First-principles data

Cu at the bcc Mo Σ19 (116)[1-10] symmetric tilt boundary (replacing molybdenum 1.9 Å from the grain-boundary plane, one solute atom for every 0.61 nm²) was studied in r2SCAN meta-GGA (remark: this method missed its lab check), where its energy of the segregated solute minus that of the solute on a substitutional site in bulk Mo equals -0.61 eV.